Computed values

formula & symmetry & system & theory & result \\
\hline
ordered W0.5Mo0.5Te2 & - & free-standing 2D crystal & DFT-PBE & density of states within about 0.2 eV of the Fermi level 0.175 states/eV per atom \\
Ba2SrTi3O9 & Cmmm & (001) in-plane biaxial strain of +3%, no out-of-plane cell relaxation & SevenNet-l3i5 (machine-learned potential) & energy relative to the unstrained cell 25.52 meV/atom; mean in-plane stress, positive in tension 9.880 GPa \\